Computed values

Calculations on monoclinic BaCO3 with DFT-r2SCAN yield a dNN(C–O) of 1.29 Å and a dNN(Ba–O) of 2.71 Å. With DFT-r2SCAN, we obtain for Ce3CdAlS7 (cerium cadmium aluminum sulfide) in P63 (temp. 300 K) a κph of 1.3 W m⁻¹ K⁻¹, a κL (isotopically pure) of 1.3 W m⁻¹ K⁻¹, a polycrystalline lattice thermal conductivity (100 nm grain size) of 0.99 W m⁻¹ K⁻¹, a lattice thermal diffusivity αL of 0.79 mm²/s, a constant-volume volumetric heat capacity ρc_v of 1.65 MJ/(m³ K) and a heat-capacity-weighted relative anharmonic linewidth (% of phonon frequency) of 3.3. Calculations on OsGa3 in P42/mnm (at 600 K) with DFT-r2SCAN yield a phonon thermal conductivity in the a direction inside one 100 nm grain of 2.4 W m⁻¹ K⁻¹, a phonon thermal conductivity in the b direction inside one 100 nm grain of 2.4 W m⁻¹ K⁻¹ and a c-axis lattice thermal conductivity of a single 100 nm grain of 2.0 W m⁻¹ K⁻¹. With r²SCAN and HSE06, we obtain for Y3BeCrS7 (yttrium beryllium chromium sulfide) in P63 a maximum thickness-shear electromechanical coupling coefficient k² of 1.6 %, a maximum effective transverse piezoelectric coefficient e31,f of 0.49 C m⁻² and a maximum thin-film energy harvesting figure of merit of 1.8 GPa. With HSE06 with spin–orbit coupling, we obtain for electrons in SrTi2O5 (strontium titanium oxide) in Cmcm a Seebeck coefficient α for a doping density of 1e+18/cm³ at 300 K of -621 uV/K, a Seebeck coefficient α for a doping density of 1e+19/cm³ at 300 K of -424 uV/K, a Seebeck coefficient α for a doping density of 1e+20/cm³ at 300 K of -236 uV/K and a Seebeck coefficient α for a doping density of 1e+21/cm³ at 300 K of -77 uV/K. With DFT-HSE06, we obtain for O2 Si1 in C222 an optical dielectric constant of 1.93, a RI of 1.39, a birefringence of 0.022, a normal-incidence reflectivity from ε∞ of 0.026 and an electronic polarisability of 2.95 Å³ per formula unit. In experiments on O2 Si1 (amorphous), the electronic permittivity is 2.15 (high-frequency dielectric constant). In experiments on O2 Si1 (quartz, P3121), the size of the birefringence is 0.009 (approximate value). In experiments on O2 Si1 (α-cristobalite), the refractive index is 1.484 (single value). Calculations on Sr2MnTiO6 (strontium manganese titanium oxide) in Fm-3m with r²SCAN+U (remark: without LO-TO splitting) yield a highest-frequency Γ mode without LO–TO splitting of 817 cm⁻¹. With DFT-r2SCAN, we obtain for orthorhombic LiGaSe2 a max. polar LO freq. of 368 cm⁻¹. With r²SCAN+rVV10, we obtain for Cs3Sr2USe6 (cesium strontium uranium selenide) in C2/m (temp. 600 K) a κph of 0.69 W m⁻¹ K⁻¹, a κL (isotopically pure) of 0.70 W m⁻¹ K⁻¹, a polycrystalline lattice thermal conductivity (100 nm grain size) of 0.59 W m⁻¹ K⁻¹, a lattice thermal diffusivity αL of 0.59 mm²/s, a constant-volume volumetric heat capacity ρc_v of 1.18 MJ/(m³ K) and a heat-capacity-weighted relative anharmonic linewidth (% of phonon frequency) of 4.1. Calculations on palmierite-type Ba3Nb2O8 with DFT-r2SCAN yield a K0 of 70 GPa. Calculations on Ta4FeP (tantalum iron phosphide) in P4/mcc with DFT-r2SCAN yield a one-dimensional rms displacement of Ta atoms at 298 K of 0.059 Å, a one-dimensional rms displacement of Fe atoms at 298 K of 0.064 Å and a one-dimensional rms displacement of P atoms at 298 K of 0.062 Å. Calculations on Y3BiO6 in Cmc21 with r²SCAN with spin–orbit coupling yield an undoped electrical conductivity over relaxation time at 900 K of 7.9e-05 ×10¹⁸ per Ω m s.